[HSE06] AgAu2Y3Cd2Mg (space group Amm2, #38), Amm2 atomic arrangement with 33% mixed pairs (remark: doubtful: it includes the strain energy of another functional's geometry): relative energy taking the Amm2 atomic ordering with 67% unlike-species pairs as zero = 5.379 meV atom⁻¹
[MACE-MPA-0 (machine-learned potential)] In2AlCu3Y3 (space group Amm2, #38), Amm2 atomic arrangement with 33% mixed pairs: relative energy taking the Amm2 atomic ordering with 67% unlike-species pairs as zero = 3.443 meV atom⁻¹